Calculated properties

SnSSe (I212121) was studied in PBEsol, where its bulk modulus equals 13 GPa.
Within PET-OMat-S (machine-learned potential), tetragonal NaLaVO₄ (P4/nmm, tetragonal) (remark: not the ground state) is found to have a bulk modulus of 108 GPa.
V5Ag (Cmmm) was studied in PET-MAD-S 1.6 (machine-learned potential), where its bulk modulus equals 165 GPa.
BaYAgSSe2 (Cmcm) was studied in PET-MAD-S 1.6+D3(BJ) (machine-learned potential), where its bulk modulus equals 51 GPa.
Within PET-OMat-S (machine-learned potential), cubic AlIn₃Se₄ (Pm3̄m, cubic) is found to have a bulk modulus of 62 GPa.
Within PBEsol, tetragonal Sc₂SbTe (P4/mmm, tetragonal) is found to have a bulk modulus of 72 GPa.
Within PBEsol, cubic TiTaMoIr (F4̄3m, cubic) is found to have a bulk modulus of 254 GPa.
Within EAM (force field), trigonal Cu₃PtNi₂ (P3m1, trigonal) is found to have a bulk modulus of 147 GPa.
Within PET-OMat-S (machine-learned potential), orthorhombic Ag₂AsS₃ (Imm2, orthorhombic) is found to have a bulk modulus of 47 GPa.
Within MACE-MPA-0 (machine-learned potential), rhombohedral LiLuC₂O₆ (R3̄, rhombohedral) is found to have a bulk modulus of 59 GPa.
hexagonal CaMoN₂ (P6₃/mmc, hexagonal) was studied in PET-MAD-S 1.6 (machine-learned potential), where its bulk modulus equals 220 GPa.
Within r2SCAN, Gd3ScN (Pm-3m) is found to have a bulk modulus of 70 GPa.
Within SevenNet-l3i5 (machine-learned potential), tetragonal W₄Nb₇Mo (I4/mmm, tetragonal) is found to have a bulk modulus of 225 GPa.
Within PET-OMat-S (machine-learned potential), Pd2CuZn (C2/m) is found to have a bulk modulus of 142 GPa.
monoclinic SnHf₂SiO₈ (P2/m, monoclinic) was studied in MACE-MPA-0 (machine-learned potential), where its bulk modulus equals 198 GPa.
monoclinic CaFe₃ZnAl (P2/m, monoclinic) was studied in PET-OMat-S (machine-learned potential), where its bulk modulus equals 79 GPa.
Within MACE-MPA-0 (machine-learned potential), trigonal BaMg₂P₂O₈ (P3̄, trigonal) is found to have a bulk modulus of 63 GPa.
Sc3Ag2Ir (P-3m1) was studied in PET-OMAD-S (machine-learned potential), where its bulk modulus equals 113 GPa.
trigonal Sn₂PbSi (P3m1, trigonal) was studied in PET-OMat-S (machine-learned potential), where its bulk modulus equals 38 GPa.
Within PBEsol, orthorhombic BiMoN₃ (Pmc2₁, orthorhombic) is found to have a bulk modulus of 93 GPa.
tetragonal K₅InO₂S (P4/mmm, tetragonal) was studied in HSE06, where its bulk modulus equals 20 GPa.
monoclinic Y₅ScN₄ (C2/m, monoclinic) was studied in PBEsol, where its bulk modulus equals 105 GPa.
Within PBEsol, trigonal AcCuSO₆ (P312, trigonal) is found to have a bulk modulus of 148 GPa.
Within PBEsol, cubic Fr₂MoAgBr₆ (Fm3̄m, cubic) is found to have a bulk modulus of 30 GPa.
Within PET-MAD-S 1.6 (machine-learned potential), monoclinic Mg₂SiGeN₄ (Pc, monoclinic) is found to have a bulk modulus of 167 GPa.
tetragonal CoNiZn₂ (P4/mmm, tetragonal) was studied in PBEsol, where its bulk modulus equals 166 GPa.
Within MACE-MPA-0 (machine-learned potential), Lu3Si2N3O4 (I-4m2) is found to have a bulk modulus of 230 GPa.
monoclinic Zr₆Ga₂FeN₃ (C2/m, monoclinic) was studied in MACE-MPA-0 (machine-learned potential), where its bulk modulus equals 105 GPa.
Within SevenNet-l3i5+D3(BJ) (machine-learned potential), Na6OS2 (P-3m1) is found to have a bulk modulus of 36 GPa.
Within PBEsol, tetragonal Co₅NiAl₂ (I4/mmm, tetragonal) is found to have a bulk modulus of 205 GPa.
Within HSE06, tetragonal Hf₂InGa (P4/mmm, tetragonal) is found to have a bulk modulus of 110 GPa.
Within rVV10, trigonal HfW₃S₆Te₂ (P3m1, trigonal) is found to have a bulk modulus of 52 GPa.